Computed values

According to r²SCAN with spin–orbit coupling, holes in the valence band of BaVO2(AsO4) (P2_1/c, No. 14) has a Seebeck coefficient at 600 K and a carrier concentration of 1e+18 cm⁻³ of 763 μV/K, a Seebeck coefficient at 600 K and a carrier concentration of 1e+19 cm⁻³ of 564 μV/K, a Seebeck coefficient at 600 K and a carrier concentration of 1e+20 cm⁻³ of 366 μV/K and a Seebeck coefficient at 600 K and a carrier concentration of 1e+21 cm⁻³ of 167 μV/K.

At the HSE06 with spin–orbit coupling level, n-type carriers in D022 TaGa3 shows a Seebeck coefficient at 600 K and a carrier concentration of 1e+18 cm⁻³ of -14 μV/K, a Seebeck coefficient at 600 K and a carrier concentration of 1e+19 cm⁻³ of -14 μV/K, a Seebeck coefficient at 600 K and a carrier concentration of 1e+20 cm⁻³ of -16 μV/K and a Seebeck coefficient at 600 K and a carrier concentration of 1e+21 cm⁻³ of -35 μV/K.

At the HSE06 with spin–orbit coupling level, n-type carriers in BiNbO4 (I4_1/a, No. 88) shows a Seebeck coefficient at 600 K and a carrier concentration of 1e+18 cm⁻³ of -814 μV/K, a Seebeck coefficient at 600 K and a carrier concentration of 1e+19 cm⁻³ of -616 μV/K, a Seebeck coefficient at 600 K and a carrier concentration of 1e+20 cm⁻³ of -418 μV/K and a Seebeck coefficient at 600 K and a carrier concentration of 1e+21 cm⁻³ of -218 μV/K.

According to HSE06 with spin–orbit coupling, holes in the valence band of KAuS (Cmcm, No. 63) has a Seebeck coefficient at 600 K and a carrier concentration of 1e+18 cm⁻³ of 679 μV/K, a Seebeck coefficient at 600 K and a carrier concentration of 1e+19 cm⁻³ of 482 μV/K, a Seebeck coefficient at 600 K and a carrier concentration of 1e+20 cm⁻³ of 293 μV/K and a Seebeck coefficient at 600 K and a carrier concentration of 1e+21 cm⁻³ of 138 μV/K.

At the r²SCAN with spin–orbit coupling level, n-type carriers in Th2N2S (P-3m1, No. 164) shows a Seebeck coefficient at 600 K and a carrier concentration of 1e+18 cm⁻³ of -547 μV/K, a Seebeck coefficient at 600 K and a carrier concentration of 1e+19 cm⁻³ of -351 μV/K, a Seebeck coefficient at 600 K and a carrier concentration of 1e+20 cm⁻³ of -172 μV/K and a Seebeck coefficient at 600 K and a carrier concentration of 1e+21 cm⁻³ of -81 μV/K.

According to r²SCAN with spin–orbit coupling, holes in W2MoTe4Se2 (P3m1) (remark: The undoped crystal's own electrons and holes change the coefficient by 10 μV/K or more up to 10¹⁸ per cm³ at 300 K, up to 10¹⁹ at 600 K and up to 10²⁰ at 900 K, and the second set's often at heavier doping and lower temperature too. Those values, of which some even have their sign reversed, hang on the gap, and on giving electrons and holes the same relaxation time. r2SCAN usually makes a gap too narrow. HSE06 gives these bands a gap of 0.38 eV) has a Seebeck coefficient at 600 K and a carrier concentration of 1e+18 cm⁻³ of -67 μV/K, a Seebeck coefficient at 600 K and a carrier concentration of 1e+19 cm⁻³ of 100 μV/K, a Seebeck coefficient at 600 K and a carrier concentration of 1e+20 cm⁻³ of 106 μV/K and a Seebeck coefficient at 600 K and a carrier concentration of 1e+21 cm⁻³ of 72 μV/K.

According to HSE06 with spin–orbit coupling, electrons in BaGeS2 (P21/c) has a Seebeck coefficient at 600 K and a carrier concentration of 1e+18 cm⁻³ of -641 μV/K, a Seebeck coefficient at 600 K and a carrier concentration of 1e+19 cm⁻³ of -444 μV/K, a Seebeck coefficient at 600 K and a carrier concentration of 1e+20 cm⁻³ of -255 μV/K and a Seebeck coefficient at 600 K and a carrier concentration of 1e+21 cm⁻³ of -110 μV/K.

According to HSE06 with spin–orbit coupling, n-type carriers in YIrGe2 (Immm, No. 71) has a Seebeck coefficient at 600 K and a carrier concentration of 1e+18 cm⁻³ of -10 μV/K, a Seebeck coefficient at 600 K and a carrier concentration of 1e+19 cm⁻³ of -10 μV/K, a Seebeck coefficient at 600 K and a carrier concentration of 1e+20 cm⁻³ of -10 μV/K and a Seebeck coefficient at 600 K and a carrier concentration of 1e+21 cm⁻³ of -9 μV/K.

At the r²SCAN with spin–orbit coupling level, holes in the valence band of Ba2CaGa2As4 (C2/m, No. 12) (remark: The undoped crystal's own electrons and holes change the coefficient by 10 μV/K or more up to 10¹⁸ per cm³ at 300 K, up to 10²⁰ at 600 K and up to 10²⁰ at 900 K, and the second set's often at heavier doping and lower temperature too. Those values, of which some even have their sign reversed, hang on the gap, and on giving electrons and holes the same relaxation time. r2SCAN usually makes a gap too narrow. HSE06 gives these bands a gap of 0.52 eV) shows a Seebeck coefficient at 600 K and a carrier concentration of 1e+18 cm⁻³ of -97 μV/K, a Seebeck coefficient at 600 K and a carrier concentration of 1e+19 cm⁻³ of 33 μV/K, a Seebeck coefficient at 600 K and a carrier concentration of 1e+20 cm⁻³ of 256 μV/K and a Seebeck coefficient at 600 K and a carrier concentration of 1e+21 cm⁻³ of 94 μV/K.

At the HSE06 with spin–orbit coupling level, holes in the valence band of Mg3Se2S (Immm, No. 71) shows a Seebeck coefficient at 600 K and a carrier concentration of 1e+18 cm⁻³ of 659 μV/K, a Seebeck coefficient at 600 K and a carrier concentration of 1e+19 cm⁻³ of 461 μV/K, a Seebeck coefficient at 600 K and a carrier concentration of 1e+20 cm⁻³ of 269 μV/K and a Seebeck coefficient at 600 K and a carrier concentration of 1e+21 cm⁻³ of 109 μV/K.

According to r²SCAN with spin–orbit coupling, holes in the valence band of Sr2Zn2O2TeS (P3m1, No. 156) (remark: The undoped crystal's own electrons and holes change the coefficient by 10 μV/K or more up to 10¹⁸ per cm³ at 900 K, and the second set's often at heavier doping and lower temperature too. Those values hang on the gap, and on giving electrons and holes the same relaxation time. r2SCAN usually makes a gap too narrow. HSE06 gives these bands a gap of 1.30 eV) has a Seebeck coefficient at 600 K and a carrier concentration of 1e+18 cm⁻³ of 485 μV/K, a Seebeck coefficient at 600 K and a carrier concentration of 1e+19 cm⁻³ of 287 μV/K and a Seebeck coefficient at 600 K and a carrier concentration of 1e+20 cm⁻³ of 100 μV/K.

At the r²SCAN with spin–orbit coupling level, holes in Na2UTeO7 (Ama2) (remark: The holes are so heavy that they may hop rather than move in bands, which the calculation assumes) shows a Seebeck coefficient at 600 K and a carrier concentration of 1e+18 cm⁻³ of 795 μV/K, a Seebeck coefficient at 600 K and a carrier concentration of 1e+19 cm⁻³ of 597 μV/K, a Seebeck coefficient at 600 K and a carrier concentration of 1e+20 cm⁻³ of 398 μV/K and a Seebeck coefficient at 600 K and a carrier concentration of 1e+21 cm⁻³ of 196 μV/K.

According to HSE06 with spin–orbit coupling, holes in the valence band of α-Hg2MoO4 has a Seebeck coefficient at 600 K and a carrier concentration of 1e+18 cm⁻³ of 642 μV/K, a Seebeck coefficient at 600 K and a carrier concentration of 1e+19 cm⁻³ of 444 μV/K, a Seebeck coefficient at 600 K and a carrier concentration of 1e+20 cm⁻³ of 258 μV/K and a Seebeck coefficient at 600 K and a carrier concentration of 1e+21 cm⁻³ of 111 μV/K.

At the r²SCAN with spin–orbit coupling level, holes in YBi(PO4)2 (I-4m2) shows a Seebeck coefficient at 600 K and a carrier concentration of 1e+18 cm⁻³ of 685 μV/K, a Seebeck coefficient at 600 K and a carrier concentration of 1e+19 cm⁻³ of 487 μV/K, a Seebeck coefficient at 600 K and a carrier concentration of 1e+20 cm⁻³ of 291 μV/K and a Seebeck coefficient at 600 K and a carrier concentration of 1e+21 cm⁻³ of 108 μV/K.

According to HSE06 with spin–orbit coupling, n-type carriers in AgGa(SO4)2 (C2/m, No. 12) has a Seebeck coefficient at 600 K and a carrier concentration of 1e+18 cm⁻³ of -490 μV/K, a Seebeck coefficient at 600 K and a carrier concentration of 1e+19 cm⁻³ of -295 μV/K and a Seebeck coefficient at 600 K and a carrier concentration of 1e+20 cm⁻³ of -122 μV/K.

According to r²SCAN with spin–orbit coupling, n-type carriers in TiSnS3 (Pnma, No. 62) (remark: The undoped crystal's own electrons and holes change the coefficient by 10 μV/K or more up to 10¹⁹ per cm³ at 600 K and up to 10²⁰ at 900 K, and the second set's often at heavier doping and lower temperature too. Those values, of which some even have their sign reversed, hang on the gap, and on giving electrons and holes the same relaxation time. r2SCAN usually makes a gap too narrow. HSE06 gives these bands a gap of 0.82 eV) has a Seebeck coefficient at 600 K and a carrier concentration of 1e+18 cm⁻³ of 34 μV/K, a Seebeck coefficient at 600 K and a carrier concentration of 1e+19 cm⁻³ of -313 μV/K, a Seebeck coefficient at 600 K and a carrier concentration of 1e+20 cm⁻³ of -298 μV/K and a Seebeck coefficient at 600 K and a carrier concentration of 1e+21 cm⁻³ of -130 μV/K.